Computed values

TiSnTe4 (space group P3m1), -1.5% biaxial strain in the (0001) plane by rVV10 → minimum optical phonon frequency ω_min at the Γ point (imaginary modes negative) 14.85 cm-1
CsInW2O8 (space group P-3m1, #164), -2% (10-10) biaxial strain by r²SCAN → minimum optical phonon frequency ω_min at the Γ point (imaginary modes negative) -48.50 cm-1, average ε∞ 2.744, static refractive index n(0) averaged over directions 1.657
NiZnAs (space group F-43m, #216) by LDA → minimum optical phonon frequency ω_min at the Γ point (imaginary modes negative) 173.8 cm-1
Zn2GeTe4 (space group I-42m, #121) by HSE06 → minimum optical phonon frequency ω_min at the Γ point (imaginary modes negative) 56.11 cm-1
wolframite-type ZnMoO4 by r²SCAN → minimum optical phonon frequency ω_min at the Γ point (imaginary modes negative) 90.77 cm-1
K2TaNbO6 (space group Imm2, #44), +2% (010) biaxial strain by r²SCAN → minimum optical phonon frequency ω_min at the Γ point (imaginary modes negative) 142.0 cm-1, average ε∞ 4.574, static refractive index n(0) averaged over directions 2.139 [observed: KTa0.5Nb0.5O3 (alloy): refractive index = 2.275 (film, at 488 nm)]
B3NP2 (space group Imm2) by GFN1-xTB (tight binding) → minimum optical phonon frequency ω_min at the Γ point (imaginary modes negative) 265.9 cm-1
Ga4Al2P5Sb (space group P3m1, #156) by GFN1-xTB (tight binding) → minimum optical phonon frequency ω_min at the Γ point (imaginary modes negative) 24.26 cm-1